{"compound": "Y-Cr-Ir compound Y₂CrIr₃", "space_group": "R-3m", "method": "r2SCAN + spin-orbit coupling", "anisotropy constant K [MJ/m³]": 2.23, "anisotropy energy E_ani [meV per magnetic atom]": 1.5}
{"compound": "ZrNi5", "space_group": "Cmmm", "method": "r2SCAN + spin-orbit coupling", "anisotropy constant K [MJ/m³]": 0.063, "anisotropy energy E_ani [meV per magnetic atom]": 0.0071}
{"compound": "magnesium iron palladium oxide MgFe₂PdO₆", "space_group": "R3", "method": "r2SCAN + spin-orbit coupling", "anisotropy constant K [MJ/m³]": 0.032, "anisotropy energy E_ani [meV per magnetic atom]": 0.010}
{"compound": "Hf3NbFe2", "space_group": "P4/mmm", "method": "r2SCAN + spin-orbit coupling", "anisotropy constant K [MJ/m³]": -0.22, "anisotropy energy E_ani [meV per magnetic atom]": -0.072}
{"compound": "Zr2NbMn9", "space_group": "R-3m", "method": "r2SCAN + spin-orbit coupling", "anisotropy constant K [MJ/m³]": 0.39, "anisotropy energy E_ani [meV per magnetic atom]": 0.051}
{"compound": "rubidium thallium vanadium iodide RbTl₂VI₆", "space_group": "R3", "method": "r2SCAN + spin-orbit coupling", "anisotropy constant K [MJ/m³]": -0.17, "anisotropy energy E_ani [meV per magnetic atom]": -0.44}
{"compound": "manganese chromium selenide Mn₃CrSe₆", "space_group": "R-3", "method": "r2SCAN + spin-orbit coupling", "anisotropy constant K [MJ/m³]": 0.22, "anisotropy energy E_ani [meV per magnetic atom]": 0.073, "μ₀H_a [T]": 0.68, "magnetic hardness parameter": 0.64, "upper bound on (BH)_max [kJ/m³]": 137}
{"compound": "VPd9Sn2", "space_group": "P4/mmm", "method": "r2SCAN + spin-orbit coupling", "anisotropy constant K [MJ/m³]": -0.11, "anisotropy energy E_ani [meV per magnetic atom]": -0.12}